Crystal & Symmetry & Method & Result \\
\hline
CrRu$_6$Ga$_5$ & Cmmm, no. 65 & r2SCAN meta-GGA & Fermi-level DOS projected onto Cr 3d orbitals (per eV per Cr atom) 0.82; Fermi-level DOS projected onto Ru 4d orbitals (per eV per Ru atom) 1.20; Fermi-level DOS projected onto Ga 4s orbitals (per eV per Ga atom) 0.021; Fermi-level DOS projected onto Ga 4p orbitals (per eV per Ga atom) 0.15 \\
La$_2$Ru$_2$Al$_3$ & C2/m, no. 12 & r2SCAN meta-GGA & Fermi-level DOS projected onto La 5d orbitals (per eV per La atom) 0.54; Fermi-level DOS projected onto La 4f orbitals (per eV per La atom) 0.070; Fermi-level DOS projected onto Ru 4d orbitals (per eV per Ru atom) 0.58; Fermi-level DOS projected onto Al 3p orbitals (per eV per Al atom) 0.33 \\
Ti6CuAl5 & Cmmm & r2SCAN meta-GGA & Fermi-level DOS projected onto Ti 3d orbitals (per eV per Ti atom) 0.57; Fermi-level DOS projected onto Cu 3d orbitals (per eV per Cu atom) 0.10; Fermi-level DOS projected onto Al 3p orbitals (per eV per Al atom) 0.13 \\
Sr3IrGa & Pmmn & r2SCAN meta-GGA & Fermi-level DOS projected onto Sr 4d orbitals (per eV per Sr atom) 0.43; Fermi-level DOS projected onto Ir 5d orbitals (per eV per Ir atom) 0.39; Fermi-level DOS projected onto Ga 4s orbitals (per eV per Ga atom) 0.032; Fermi-level DOS projected onto Ga 4p orbitals (per eV per Ga atom) 0.82 \\
Mn2VAl & P4/mmm & r2SCAN meta-GGA & Fermi-level DOS projected onto Mn 3d orbitals (per eV per Mn atom) 0.33; Fermi-level DOS projected onto V 3d orbitals (per eV per V atom) 0.32; Fermi-level DOS projected onto Al 3p orbitals (per eV per Al atom) 0.21 \\
Y3Mg3PtGa2 & P-62m & r2SCAN meta-GGA & Fermi-level DOS projected onto Y 4d orbitals (per eV per Y atom) 0.89; Fermi-level DOS projected onto Pt 5d orbitals (per eV per Pt atom) 0.14; Fermi-level DOS projected onto Ga 4s orbitals (per eV per Ga atom) 0.011; Fermi-level DOS projected onto Ga 4p orbitals (per eV per Ga atom) 0.52 \\
Ba7ZnBi2O2 & I4/mmm & r2SCAN+rVV10 & Fermi-level DOS projected onto Ba 5d orbitals (per eV per Ba atom) 0.24; Fermi-level DOS projected onto Zn 3d orbitals (per eV per Zn atom) 0.002; Fermi-level DOS projected onto Bi 6s orbitals (per eV per Bi atom) 0.004; Fermi-level DOS projected onto Bi 6p orbitals (per eV per Bi atom) 0.043; Fermi-level DOS projected onto O 2p orbitals (per eV per O atom) 0.004 \\
Ba$_2$ScAg$_3$Bi$_4$ & P-4m2, no. 115 & r2SCAN+rVV10 & Fermi-level DOS projected onto Ba 5d orbitals (per eV per Ba atom) 0.43; Fermi-level DOS projected onto Sc 3d orbitals (per eV per Sc atom) 1.70; Fermi-level DOS projected onto Ag 4d orbitals (per eV per Ag atom) 0.031; Fermi-level DOS projected onto Bi 6s orbitals (per eV per Bi atom) 0.026; Fermi-level DOS projected onto Bi 6p orbitals (per eV per Bi atom) 0.19 \\
CoNi3Si2 & Ibam & r2SCAN meta-GGA & Fermi-level DOS projected onto Co 3d orbitals (per eV per Co atom) 1.06; Fermi-level DOS projected onto Ni 3d orbitals (per eV per Ni atom) 0.43; Fermi-level DOS projected onto Si 3p orbitals (per eV per Si atom) 0.15 \\
CaPtGe$_2$ & Cmcm, no. 63 & r2SCAN meta-GGA & Fermi-level DOS projected onto Ca 3d orbitals (per eV per Ca atom) 0.22; Fermi-level DOS projected onto Pt 5d orbitals (per eV per Pt atom) 0.20; Fermi-level DOS projected onto Ge 4s orbitals (per eV per Ge atom) 0.035; Fermi-level DOS projected onto Ge 4p orbitals (per eV per Ge atom) 0.29 \\
Pd$_3$Pt$_4$In$_2$ & C2/m, no. 12 & r2SCAN meta-GGA & Fermi-level DOS projected onto Pd 4d orbitals (per eV per Pd atom) 0.50; Fermi-level DOS projected onto Pt 5d orbitals (per eV per Pt atom) 0.53; Fermi-level DOS projected onto In 5s orbitals (per eV per In atom) 0.056; Fermi-level DOS projected onto In 5p orbitals (per eV per In atom) 0.20 \\
Ca3Pd4Zn4 & Immm & r2SCAN meta-GGA & Fermi-level DOS projected onto Ca 3d orbitals (per eV per Ca atom) 0.33; Fermi-level DOS projected onto Pd 4d orbitals (per eV per Pd atom) 0.14; Fermi-level DOS projected onto Zn 3d orbitals (per eV per Zn atom) 0.007 \\
Zr$_4$CAs$_2$N & P-3m1, no. 164 & r2SCAN meta-GGA & Fermi-level DOS projected onto Zr 4d orbitals (per eV per Zr atom) 0.59; Fermi-level DOS projected onto C 2p orbitals (per eV per C atom) 0.092; Fermi-level DOS projected onto As 4s orbitals (per eV per As atom) 0.009; Fermi-level DOS projected onto As 4p orbitals (per eV per As atom) 0.16; Fermi-level DOS projected onto N 2p orbitals (per eV per N atom) 0.047 \\
Cu$_{13}$MoSi$_3$S$_{16}$ & P-43n, no. 218 & r2SCAN meta-GGA & Fermi-level DOS projected onto Cu 3d orbitals (per eV per Cu atom) 0.46; Fermi-level DOS projected onto Mo 4d orbitals (per eV per Mo atom) 0.25; Fermi-level DOS projected onto Si 3p orbitals (per eV per Si atom) 0.033; Fermi-level DOS projected onto S 3p orbitals (per eV per S atom) 0.34 \\
Li$_2$PtGa$_2$ & R-3m, no. 166 & r2SCAN meta-GGA & Fermi-level DOS projected onto Pt 5d orbitals (per eV per Pt atom) 0.19; Fermi-level DOS projected onto Ga 4s orbitals (per eV per Ga atom) 0.043; Fermi-level DOS projected onto Ga 4p orbitals (per eV per Ga atom) 0.39 \\
Ba$_2$Ga$_5$Ge & Cmcm, no. 63 & r2SCAN meta-GGA & Fermi-level DOS projected onto Ba 5d orbitals (per eV per Ba atom) 0.34; Fermi-level DOS projected onto Ga 4s orbitals (per eV per Ga atom) 0.037; Fermi-level DOS projected onto Ga 4p orbitals (per eV per Ga atom) 0.22; Fermi-level DOS projected onto Ge 4s orbitals (per eV per Ge atom) 0.030; Fermi-level DOS projected onto Ge 4p orbitals (per eV per Ge atom) 0.30 \\
GdY$_2$PtAu$_2$In$_3$ & Amm2, no. 38 & r2SCAN meta-GGA & Fermi-level DOS projected onto Gd 5d orbitals (per eV per Gd atom) 0.56; Fermi-level DOS projected onto Gd 4f orbitals (per eV per Gd atom) 0.031; Fermi-level DOS projected onto Y 4d orbitals (per eV per Y atom) 0.57; Fermi-level DOS projected onto Pt 5d orbitals (per eV per Pt atom) 0.14; Fermi-level DOS projected onto Au 5d orbitals (per eV per Au atom) 0.053; Fermi-level DOS projected onto In 5s orbitals (per eV per In atom) 0.024 \\
Sc4As3 & I-43d & r2SCAN meta-GGA & Fermi-level DOS projected onto Sc 3d orbitals (per eV per Sc atom) 0.98; Fermi-level DOS projected onto As 4s orbitals (per eV per As atom) 0.005; Fermi-level DOS projected onto As 4p orbitals (per eV per As atom) 0.060 \\
DyIrSi$_3$ & I4mm, no. 107 & r2SCAN meta-GGA & Fermi-level DOS projected onto Dy 5d orbitals (per eV per Dy atom) 0.22; Fermi-level DOS projected onto Ir 5d orbitals (per eV per Ir atom) 0.22; Fermi-level DOS projected onto Si 3p orbitals (per eV per Si atom) 0.18 \\
Sc$_4$TaIr$_5$ & P4/mmm, no. 123 & r2SCAN meta-GGA & Fermi-level DOS projected onto Sc 3d orbitals (per eV per Sc atom) 0.23; Fermi-level DOS projected onto Ta 5d orbitals (per eV per Ta atom) 0.93; Fermi-level DOS projected onto Ir 5d orbitals (per eV per Ir atom) 0.48 \\
Sc$_8$P$_3$NSe$_3$ & R-3m, no. 166 & r2SCAN meta-GGA & Fermi-level DOS projected onto Sc 3d orbitals (per eV per Sc atom) 0.85; Fermi-level DOS projected onto P 3p orbitals (per eV per P atom) 0.070; Fermi-level DOS projected onto N 2p orbitals (per eV per N atom) 0.021; Fermi-level DOS projected onto Se 4p orbitals (per eV per Se atom) 0.075 \\
Fe3PdAl4 & P2/m & r2SCAN meta-GGA & Fermi-level DOS projected onto Fe 3d orbitals (per eV per Fe atom) 0.62; Fermi-level DOS projected onto Pd 4d orbitals (per eV per Pd atom) 0.11; Fermi-level DOS projected onto Al 3p orbitals (per eV per Al atom) 0.15 \\
RhInSn$_3$ & C2/m, no. 12 & r2SCAN meta-GGA & Fermi-level DOS projected onto Rh 4d orbitals (per eV per Rh atom) 0.25; Fermi-level DOS projected onto In 5s orbitals (per eV per In atom) 0.059; Fermi-level DOS projected onto In 5p orbitals (per eV per In atom) 0.22; Fermi-level DOS projected onto Sn 5s orbitals (per eV per Sn atom) 0.053; Fermi-level DOS projected onto Sn 5p orbitals (per eV per Sn atom) 0.30 \\
Mg$_{15}$Hf & P-6m2, no. 187 & r2SCAN meta-GGA & Fermi-level DOS projected onto Hf 5d orbitals (per eV per Hf atom) 2.05 \\